Simulation summary

Crystal; Symmetry; Method; Remark; Result; measured
TaSb2(20-1) (C2/m)/CaGa2As2(10-14) (R-3m) contact; -; r²SCAN+rVV10 with HSE06 band edges; this method failed a lab check: a barrier's change between two metals on one substrate; "electron barrier 0.999 eV; hole barrier -0.596 eV"; -
Be deposited on CdS(0001); -; DFT (r2SCAN); -; interface energy 0.906 J/m²; -
P-3m1 MgBr2(0001) on P42/mnm SnO2(110), fit 2; -; r²SCAN+rVV10; -; "work of separation 0.266 J/m²; shortest distance across 3.08 Å; interface dipole -0.179 eV"; -
Fm-3m Au(110) on P-3m1 BaMg2P2(10-11), fit 3; -; r²SCAN+rVV10; -; "shortest distance across 2.44 Å; interface dipole 2.22 eV"; -
LaRh(010) (Cmcm)/ZrAl3(001) (I4/mmm) interface; -; r²SCAN+rVV10; -; "work of separation 2.91 J/m²; shortest distance across 2.65 Å; contact potential -1.39 eV"; -
Mo(110) (Im-3m)/BaBiO3(111) (C2/m) interface; -; r²SCAN+rVV10; -; "shortest distance across 2.05 Å; interface dipole 0.597 eV"; -
CaCl2(100) (Pnnm)/Si(111) (Fd-3m) interface, fit 3; -; r²SCAN+rVV10; -; shortest distance across 2.19 Å; -
YSF(0001) (P6_3/mmc) deposited on BaMg2As2(0001) (P-3m1); -; r²SCAN+rVV10 with HSE06 band edges; -; "valence offset (film less substrate) -2.29 eV; conduction offset (film less substrate) -0.329 eV"; -
TlSbTe2(0001) (R-3m)/Cu2CdSnTe4(101) (I-42m) interface; -; r²SCAN+rVV10; -; "work of separation 0.535 J/m²; shortest distance across 3.06 Å; interface dipole -0.979 eV"; -
VRh3(110) (Pm-3m)/MoO2(10-1) (P2_1/c) interface; -; r²SCAN+rVV10; -; "work of separation 2.67 J/m²; shortest distance across 1.77 Å; contact potential -0.573 eV"; -
AuSn(10-11) (P6_3/mmc)/TbAs(100) (Fm-3m) interface; -; r²SCAN+rVV10; -; "work of separation 1.22 J/m²; shortest distance across 2.45 Å; contact potential 0.654 eV"; -
SrF2(111) (Fm-3m) deposited on RbSmO2(0001) (R-3m); -; r²SCAN+rVV10 with HSE06 band edges; 4f levels left out; "valence offset (film less substrate) -6.91 eV; conduction offset (film less substrate) -2.72 eV"; -
ZnO; F-43m, #216; DFT (r2SCAN); -; bulk modulus 150 GPa; ZnO (hexagonal, P63mc): bulk modulus 143 GPa (293 K, polycrystal average from single-crystal data)
Fm-3m TiN(100) on F-43m InSb(100); -; r²SCAN+rVV10; -; "shortest distance across 2.98 Å; interface dipole -1.14 eV"; -
WTeS/HfS2 heterobilayer; -; r²SCAN+rVV10; -; "binding energy 15.7 meV/Å²; spacing 3.34 Å; interface dipole -0.0185 eV"; -
Ir(100) (Fm-3m)/YScO3(100) (Pnma) contact, fit 2; -; r²SCAN+rVV10 with HSE06 band edges; this method failed a lab check: a barrier's change between two metals on one substrate; "electron barrier 3.00 eV; hole barrier 3.30 eV"; -
CdBaPF; P4/nmm, #129; r²SCAN+rVV10; -; bulk modulus 56 GPa; -
MoSi2N4/SnSe2 heterobilayer; -; HSE06 with r²SCAN's spin-orbit shift; -; "computed lower sheet's gap 1.45 eV; computed upper sheet's gap 2.40 eV"; -
Fm-3m Al(110) on R3c BiFeO3(11-20); -; r²SCAN+rVV10; -; shortest distance across 1.76 Å; -
Fm-3m NaH(100) on R-3c Al2O3(0001); -; r²SCAN+rVV10 with HSE06 band edges; -; "valence offset (film less substrate) 0.918 eV; conduction offset (film less substrate) -2.38 eV"; -
Fm-3m NdSe(100) on Pm-3m PbTiO3(100); -; r²SCAN+rVV10; this method failed a lab check: work of separation; work of separation 1.65 J/m²; -
ZnSnO3(11-20) (R3c)/Si(110) (Fd-3m) interface; -; r²SCAN+rVV10; -; "work of separation 3.17 J/m²; shortest distance across 1.67 Å; interface dipole 0.362 eV"; -
Fm-3m BaS(100) on Pca21 HfO2(100); -; r²SCAN+rVV10; -; "work of separation 0.883 J/m²; shortest distance across 2.42 Å; interface dipole -1.88 eV"; -
Al0.5In0.5As/GaSb0.4375As0.5625 interface (substrate: InP(001)); -; HSE06 + SOC; -; "electron barrier from the first layer into the second -0.0877 eV; hole barrier from the first layer into the second -0.651 eV; computed first layer's gap 1.43 eV; computed second layer's gap 0.690 eV"; -